First-principles data

Crystal	System	Method	Remark	Segregation energy from the same sort of site in bulk RuAl (negative if bound) (most stable site) [eV]
substitutional Cu on the Al site at the Σ7(321)[-111] symmetric tilt grain boundary in CsCl-type RuAl	1.0 solutes per nm² of boundary	DFT-r2SCAN	not checked against measurements	-0.42